First-principles data

amorphous InGaZnO$_4$ cooled from the melt at 270 K/ps, O atom (bonded to 1 In and 3 Zn; 3.06 Å from the defect) at interstitial H (charge -1; as H on metal; nearest metals Zn at 1.6 Å, In at 1.9 Å, Zn at 2.9 Å, In at 3.1 Å and Ga at 3.2 Å)
functional: DFT-r2SCAN
remark: not checked against measurements; a learned potential made the glass; usually not the lowest form at this charge; without the cell's charged background, about 0.2 eV higher per unit of positive charge; with the core hole its sign may differ
initial-state O 1s core-level shift (CLS) from the mean O binding energy in the defect-free film: -0.14 eV
initial-state oxygen 1s core-electron binding energy minus that of the same atom without the defect: -0.17 eV

a-InGaZnO (In:Ga:Zn = 2:2:1), O atom (of a hydroxyl; neighbours Zn at 1.92 Å (which has 4 O), In at 2.06 Å (5 O); H at 0.991 Å; 0.99 Å from the defect) at interstitial H (charge -1; as a hydroxyl; nearest metals Zn at 2.4 Å, Ga at 2.5 Å, In at 2.5 Å, In at 3.0 Å and Ga at 3.2 Å)
functional: DFT-r2SCAN
remark: not checked against measurements; a learned potential made the glass; it may ionize in a larger cell; metals trap two of the electrons, and in HSE06 such forms are almost never as stable as charge +1; without the cell's charged background, about 0.2 eV higher per unit of positive charge; with the core hole its sign may differ
initial-state O 1s core-level shift (CLS) from the mean O binding energy in the defect-free film: 0.14 eV
initial-state oxygen 1s core-electron binding energy minus that of the same atom without the defect: 0.21 eV

gallium zinc oxide (amorphous, 5 Ga per 1 Zn), O atom (bonded to 3 Ga and 1 Zn; 3.56 Å from the defect) at interstitial H (charge +1; as a hydroxyl; nearest metals Ga at 2.4 Å, Zn at 2.4 Å, Ga at 2.6 Å, Ga at 3.1 Å and Ga at 3.2 Å)
functional: DFT-r2SCAN
remark: not checked against measurements; a learned potential made the glass; without the cell's charged background, about 0.2 eV higher per unit of positive charge; with the core hole its sign may differ
initial-state O 1s core-level shift (CLS) from the mean O binding energy in the defect-free film: 0.35 eV
initial-state oxygen 1s core-electron binding energy minus that of the same atom without the defect: 0.13 eV

amorphous Ga2O3, O atom (bonded to 3 Ga; 2.81 Å from the defect) at interstitial H (charge -1; as H on metal; nearest metals Ga at 1.5 Å, Ga at 2.9 Å, Ga at 2.9 Å, Ga at 3.0 Å and Ga at 3.0 Å)
functional: DFT-r2SCAN
remark: not checked against measurements; a learned potential made the glass; usually not the lowest form at this charge; includes a lasting rearrangement of the glass; without the cell's charged background, about 0.2 eV higher per unit of positive charge; with the core hole its sign may differ
initial-state O 1s core-level shift (CLS) from the mean O binding energy in the defect-free film: 0.47 eV
initial-state oxygen 1s core-electron binding energy minus that of the same atom without the defect: 0.04 eV